## HfSTe, ultrathin sheet, under an in-plane biaxial strain of -1%
r²SCAN results
mean in-plane 2D stress (positive = tensile): -0.829 N/m

## hafnium silicon telluride, ultrathin sheet, under an in-plane biaxial strain of +2%
BLYP results
mean in-plane 2D stress (positive = tensile): 3.305 N/m

## HfSeO, sheet, +2% biaxial strain in its plane
GGA-PBEsol results
mean in-plane 2D stress (positive = tensile): 2.944 N/m

## WTeSe, ultrathin sheet, under an in-plane biaxial strain of +2.25%
GGA-PBEsol results
mean in-plane 2D stress (positive = tensile): 2.700 N/m

## zinc indium sulfide, ultrathin sheet, under an in-plane biaxial strain of +2.4%
PBE+D4 results
mean in-plane 2D stress (positive = tensile): 3.786 N/m

## HfPtS2Se2, sheet, +3.2% biaxial strain in its plane
r²SCAN results
mean in-plane 2D stress (positive = tensile): 2.375 N/m

## ordered W0.5Mo0.5O3, ultrathin sheet, under an in-plane biaxial strain of -1.6%
GGA-PBEsol results
mean in-plane 2D stress (positive = tensile): -4.941 N/m

## In3GaTe4, sheet, -3% biaxial strain in its plane
GGA-PBE results
mean in-plane 2D stress (positive = tensile): -1.926 N/m